DFT results

SnPb$_3$C$_2$Ge$_2$ (Pmm2, orthorhombic), biaxial ε$_∥$ = +1.6%, (001) plane
functional: r2SCAN
lattice parameter along the a axis: 3.956 Å
unit cell dimension b: 4.205 Å
cell parameter along the c axis: 11.82 Å
calculated density: 7.678 g/cm3
mean nearest-neighbor separation: 2.435 Å
minimum first-shell distance around Sn: 2.291 Å

chalcopyrite CuGaTe$_2$, [110] axis strained uniaxially by -1.5%
functional: HSE06
lattice parameter along the a axis: 6.018 Å
cell parameter along the c axis: 12.13 Å
calculated density: 5.876 g/cm3
mean nearest-neighbor separation: 2.596 Å
minimum first-shell distance around Te: 2.584 Å
longest Te–neighbour distance in the first coordination sphere: 2.642 Å
lab value: unstrained CuGaTe2 (chalcopyrite, I-42d): a = 6.013, c = 11.92 Å, density 5.99 g/cm³